Simulation summary

| compound | symmetry | functional | theoretical band gap [eV] |
|---|---|---|---|
| Ta7Ir6 | R-3m | HSE06 | 0.00 |
| TaCoTe2 | P2_1/c, No. 14 | HSEsol | 0.00 |